Calculations on Li4Mn(BO3)2 [Pnnm, orthorhombic] with HSE yield a theoretical least direct gap of 4.88 eV, a density of 2.76 g/cm³ and an energy above competing phases of 13 meV/atom.
Calculations on CsAlTiO4 [Imm2, orthorhombic] with HSE yield a theoretical least direct gap of 5.86 eV and a theoretical band gap with spin-orbit coupling of 5.81 eV.
Calculations on Ba3Al2P4 [Pnma] with HSE yield a theoretical least direct gap of 2.02 eV and a theoretical band gap with spin-orbit coupling of 2.01 eV.
With HSE, we obtain for Ag2BeSnTe4 [I-42m, tetragonal] a theoretical least direct gap of 0.30 eV.